DFT results

Within PBE0-D3(BJ)//ωB97X-D3(BJ), the vapor-phase conversion of Nb(CH3)3Cl2 and AlCl3 into Nb(CH3)2Cl3 and Al(CH3)Cl2 by exchange of ligands (remark: not checked against measurements) is found to have a 298 K reaction enthalpy of -15.6 kJ mol⁻¹.
Within LDA on rescaled PBEsol geometries, a large monolayer island on the (100) surface of Rh (Fm-3m) (unreconstructed, Wulff shape at 0 K from the step along [010] and the step along [011]) (remark: the same calculation in r2SCAN+rVV10 missed its lab check) is found to have an island width ratio w_max/w_min of 1.41, a total length of steps along [010], normalized to the island perimeter of 0.0 % and a total length of steps along [011], normalized to the island perimeter of 100 %.
Within rev-vdW-DF2//r2SCAN+rVV10, the reaction BCl3 → BCl2* + Cl* (with further changes of bonds, opening one of the surface's Si-Ge bonds) on Cl-terminated Si0.5Ge0.5(100)-(2×1) (one Cl per dimer atom) (1.22 nm² cell) (remark: not checked against measurements; one random arrangement of the alloy; other bonds change too) is found to have an energy change of reaction from isolated reactants to adsorbed products of 0.83 eV.
Within a mean-field microkinetic model on rev-vdW-DF2 (worse than guessing on published processes), thermal ALD of Ni2Si on Ni-terminated δ-Ni2Si(100) (axes b < a < c) from Ni(CH2CHCH2)2, then SiCl4, then H2 (doses: 10 Pa for 2 s then 100 Pa for 10 s then 100 Pa for 10 s, with 5 s purges) (remark: this model missed its lab check; growth from the precursor alone may be false; the precursor already loosens a ligand as it lands; the model has no sink for the precursor's carbon, so any that stays limits growth; unlimited, CVD-like growth from an endless supply of gas, off the film's composition, with solid C favoured) is found to have a net Ni GPC at 200 °C of 10 atoms/nm², a net Si GPC at 200 °C of 0.57 atoms/nm², a net Ni GPC at 300 °C of 660 atoms/nm², a net Si GPC at 300 °C of 1.5 atoms/nm², a net Ni GPC at 400 °C of 170000 atoms/nm² and a net Si GPC at 400 °C of 1.7 atoms/nm².
Ag2Al7Ca3 (R-3m) (r2SCAN structure) was studied in HSE06, where its a-axis ρ₀λ figure of merit in the constant-mean-free-path approximation equals 13.1 ×10⁻¹⁶ Ω m², its ρλ along the c axis at constant λ equals 26.4 ×10⁻¹⁶ Ω m² and its constant-mean-free-path ρλ (harmonic mean over the three principal axes) equals 15.8 ×10⁻¹⁶ Ω m².
Within r²SCAN, an In atom (bonded to 6 O at 2.06 to 2.23 Å) in amorphous In-Zn oxide (In:Zn = 1:1) (defect-free, quenched sample 1) (remark: such values missed their lab check, which had only other elements; a learned potential made the glass) is found to have a ¹¹⁵In quadrupolar coupling constant C_Q of 149 MHz and an asymmetry parameter of the nuclear quadrupole interaction of 0.38.
Within r2SCAN+rVV10//rev-vdW-DF2, the reaction Ir(acac)(CO)2* → Ir(CH3C(O)CC(CH3)O)(CO)2* + H* on Ir(111) precovered with 2.5 acac per nm² (1.61 nm² cell, acac: acetylacetonate) (remark: the same calculation in rev-vdW-DF2 missed its lab check on clean surfaces' barriers) is found to have an activation energy from the adsorbed reactant of 0.68 eV, a transition-state level on the energy profile, with the gas-phase reactant as zero of -1.40 eV and a change in apparent activation energy relative to the clean surface, both measured from the gas phase of 1.17 eV.
Within DD-r2SCAN, a Ga self-interstitial (Ga_i) in monoclinic gallium oxide (net spin 1 μB at charge +2 and 0 μB at charge +1) (remark: one charge is never the lowest (negative U); the host also self-traps holes; such barriers missed their lab check, and real ones can be far lower) is found to have a classical activation energy for hole capture at charge +1, from the CC diagram of 2.15 eV and a hole capture barrier from Marcus theory (initial charge state +1) of 1.90 eV.
Within one-shot HSE06 on r2SCAN+rVV10 orbitals and geometries, a free-standing (-111) slab of monoclinic (P21/c) HfO2 with 4 cation layers (bare) (remark: this method missed its lab check; the k-mesh can miss a band edge) is found to have an IP (bulk VBM, average of both sides) of 8.01 eV.
Within rev-vdW-DF2, CF3COOH adsorbed on Ru(0001), with a quarter layer of O in hcp hollows (2×2) (coverage 0.99 per nm², intact) is found to have a closest bonding distance of adsorbate O to surface Ru of 2.15 Å.
Be-substituted wurtzite Al0.75Sc0.25N, 12.5% on cation sites, with 4.17% of N sites vacant to compensate (stress-free, one quasi-random Al30Sc12Be6N46 cell) was studied in r2SCAN+rVV10, where its mean basal-plane Born effective charge of N (⊥ c) equals -2.69 e and its Z*33(N), mean, with axis 3 along c equals -2.83 e.
Within r2SCAN+rVV10, the reaction Si-H + HCl → Si-Cl + H2 of one molecule with one Si-H bond in Si40C44H60 model of a-SiC:H at 42 at% H (at one 1.49 Å bond picked for a low transition state, with the attacked Si bonded to 1 H and 3 C, and the leaving H to 1 Si, before the molecule comes) (remark: the glass is a bond-switching model) is found to have an atoms-in-molecules (AIM) charge on the Si undergoing attack of 2.72 e and a QTAIM charge of the leaving H atom of -0.67 e.